First-principles data

Task: estimate the r2SCAN meta-GGA result for GeLa2Ru3 (R-3m).
Answer: real permittivity ε′ at 633 nm -4.6 and ε2 at 633 nm 22

Q: What does r2SCAN meta-GGA give for AlAsZr4 (P4/mcc)?
A: The real permittivity ε′ at 633 nm is 1.6 and the ε2 at 633 nm is 22.

Q: What does r2SCAN meta-GGA give for GeIn3Y2 (Pmm2)?
A: The real permittivity ε′ at 633 nm is -2.7 and the ε2 at 633 nm is 24.

Task: estimate the r2SCAN meta-GGA result for ZrTi2Pt9 (P4/mmm).
Answer: real permittivity ε′ at 633 nm 24 and ε2 at 633 nm 41

Q: What does r2SCAN meta-GGA give for W2Ni3Ir4 (C2/m)?
A: The real permittivity ε′ at 633 nm is 5.6 and the ε2 at 633 nm is 32.

Task: estimate the r2SCAN meta-GGA result for Pd6Zn2Si (P-62m).
Answer: real permittivity ε′ at 633 nm -9.6 and ε2 at 633 nm 15

Q: What does r2SCAN meta-GGA give for AsSiZr4 (P4/mcc)?
A: The real permittivity ε′ at 633 nm is 0.47 and the ε2 at 633 nm is 22.

Q: What does r2SCAN meta-GGA give for B6Eu3Rh8 (Fmmm)?
A: The real permittivity ε′ at 633 nm is 1.3 and the ε2 at 633 nm is 18.

Task: estimate the r2SCAN meta-GGA result for Zr2Ni4InAl (P-3m1).
Answer: real permittivity ε′ at 633 nm 8.2 and ε2 at 633 nm 13

Task: estimate the r2SCAN meta-GGA result for BNi2Rh4Zr2 (I4/mmm).
Answer: real permittivity ε′ at 633 nm 12 and ε2 at 633 nm 28

Task: estimate the r²SCAN+rVV10 result for BiSbSr (P21/m).
Answer: real permittivity ε′ at 633 nm -3.1 and ε2 at 633 nm 20

Task: estimate the r2SCAN meta-GGA result for Ag3La2Sc (P4/mmm).
Answer: real permittivity ε′ at 633 nm -4.2 and ε2 at 633 nm 11